Calculated properties

SrPtAs2 [Cmcm] | DFT-r2SCAN | formation energy per atom: -0.92 eV/atom